Calculations on GaP (space group F-43m) doped with Ge to 1.5×10²¹ cm⁻³ (6.25% substitution of Ga) (periodic array of neutral dopants, at the undoped r2SCAN lattice, no spin-orbit coupling) with HSE06 on r²SCAN geometries (remark: not checked against measurements; unreliable, as the coarse k-mesh may polarize the carriers falsely; its carriers are neither clearly free nor bound) yield a minority-spin VBM minus majority-spin VBM of 0.017 eV.
With HSE06 on r²SCAN geometries, we obtain for bulk SiGe (F-43m) in which 3.12% of the germanium sites are occupied by vanadium (impurity density 7.3×10²⁰ cm⁻³) (ordered alloy, periodic array of neutral dopants, at the undoped r2SCAN lattice, no spin-orbit coupling) (remark: not checked against measurements; unreliable, as the coarse k-mesh may polarize the carriers falsely) a minority-spin VBM minus majority-spin VBM of 0.213 eV and an energy of the minority-spin conduction band edge relative to the majority-spin edge of -0.053 eV.